{"formula": "GeHfO4", "sg": "P21/c", "xc": "PBEsol", "remark": "without LO-TO splitting", "highest phonon wavenumber at q = 0 (without LO–TO splitting) [1/cm]": 789}
{"formula": "Zr2TiPt3GeSi2", "sg": "Imm2", "xc": "SevenNet-l3i5 (machine-learned potential)", "V/N [Å3/atom]": 18.9}
{"formula": "CuHgAs", "sg": "P63mc", "xc": "PBEsol", "V/N [Å3/atom]": 21.1}
{"formula": "NaGaPbO4", "sg": "I-4", "xc": "PBEsol", "C13 [GPa]": 29.24, "C33 [GPa]": 32.68, "C44 [GPa]": 17.24, "isotropic Poisson ratio (VRH)": 0.329, "longitudinal sound velocity vl (polycrystalline) [km s⁻¹]": 3.256, "polycrystalline shear wave velocity [km s⁻¹]": 1.643}
{"formula": "V2Se", "sg": "P4/nmm", "case": "on the lattice of Ta2Se", "xc": "r2SCAN+D3(BJ)", "wavenumber of the lowest-lying optical phonon at the Brillouin zone centre (negative if imaginary) [1/cm]": -81.97}
{"formula": "In3P2", "sg": "P-3m1", "xc": "RPA@r2SCAN", "heat of formation [eV per atom]": 0.04}
{"formula": "In2AgZn", "sg": "Pm", "case": "on the lattice of Au2AgZn", "xc": "r2SCAN", "density of states within about 0.2 eV of the Fermi energy [states/eV per atom]": 0.315, "mean Fermi speed [10⁵ m/s]": 11.38, "direction-averaged ωp [eV]": 9.839, "direction-averaged resistivity scaling figure of merit (ρ0λ) [10⁻¹⁶ Ω m²]": 7.287}
{"formula": "VZn3Ga3", "sg": "R-3m", "xc": "PET-MAD-S 1.6 (machine-learned potential)", "GH [GPa]": 52.00, "VRH-averaged elastic modulus E [GPa]": 131.4, "C11 [GPa]": 180.2, "C12 [GPa]": 60.85, "C13 [GPa]": 49.01, "C33 [GPa]": 158.0}
{"formula": "La2S2Se", "sg": "Immm", "xc": "optB86b-vdW", "remark": "doubtful: it includes the strain energy of another functional's geometry", "heat of formation [eV per atom]": -2.19}
{"formula": "Si3C", "sg": "P3m1", "case": "at 15 GPa", "xc": "GFN1-xTB (tight binding)", "V/N [Å3/atom]": 14.6}
{"formula": "chalcopyrite zinc tin nitride", "sg": "I-42d", "xc": "r2SCAN", "wavenumber of the lowest-lying optical phonon at the Brillouin zone centre (negative if imaginary) [1/cm]": 141.4}
{"formula": "TaSn", "sg": "P213", "xc": "LDA", "density of states within about 0.2 eV of the Fermi energy [states/eV per atom]": 0.385}
{"formula": "SrCP2", "sg": "R-3m", "xc": "LDA", "calculated minimum direct band gap [eV]": 0.696}
{"formula": "ordered Zn0.25Cd0.75S0.25Se0.5Te0.25", "sg": "Cm", "case": "+2% uniaxial strain along [010]", "xc": "PBEsol", "V/N [Å3/atom]": 27.2}
{"formula": "Mg6SiAl", "sg": "P4/mmm", "xc": "r2SCAN", "phonon resistivity ρph perpendicular to c at T = 300 K [μΩ·cm]": 8.768, "phonon contribution to the c-axis resistivity at 300 K [μΩ·cm]": 10.96, "e-ph coupling constant": 0.411, "mean free path of electrons at 300 K [nm]": 12.21}
{"formula": "Fe3PbGe2", "sg": "P-6m2", "case": "on the lattice of Fe3Sn2Pb", "xc": "PBEsol", "remark": "without LO-TO splitting", "highest phonon wavenumber at q = 0 (without LO–TO splitting) [1/cm]": 226}
{"formula": "KB2NbO6", "sg": "R-3", "xc": "r2SCAN", "heat of formation [eV per atom]": -2.68}
{"formula": "Ag2Sn", "sg": "C2/c", "xc": "PBEsol", "e-ph coupling constant": 0.512, "mean free path of electrons at 300 K [nm]": 8.821}
{"formula": "ordered Au2AgZn0.5Cd0.5", "sg": "I4/mmm", "case": "+1% uniaxial strain along [110]", "xc": "r2SCAN", "V/N [Å3/atom]": 17.3}
{"formula": "HfMoSe4", "sg": "C2/m", "xc": "r2SCAN+rVV10", "heat of formation [eV per atom]": -0.97}
{"formula": "ordered In0.5Al0.5P0.5As0.5", "sg": "R3m", "case": "+0.5% biaxial strain in the (0001) plane", "xc": "r2SCAN", "remark": "without LO-TO splitting", "highest phonon wavenumber at q = 0 (without LO–TO splitting) [1/cm]": 418}
{"formula": "Ba3InO", "sg": "Pm-3m", "xc": "r2SCAN", "a-axis length [Å]": 5.504, "density [g/cc]": 5.405, "nearest-neighbor distance averaged over all atoms [Å]": 2.980}
{"formula": "Cu2ZnGeTe4", "sg": "I-4", "xc": "PET-OMAD-S (machine-learned potential)", "V/N [Å3/atom]": 26.8}
{"formula": "isoferroplatinum (FePt3)", "case": "-1.5% uniaxial strain along [110]", "xc": "TPSS", "remark": "not the ground state", "density of states within about 0.2 eV of the Fermi energy [states/eV per atom]": 1.022, "mean Fermi speed [10⁵ m/s]": 3.388, "spin polarisation near the Fermi level [%]": -35.74, "highest spin magnetic moment among all atomic sites [Bohr magnetons]": 3.259, "measured": "unstrained FePt3 (Cu3Au type, Pm-3m): ordered moment 3.3 μB (for Fe, atomically ordered, neutron diffraction)"}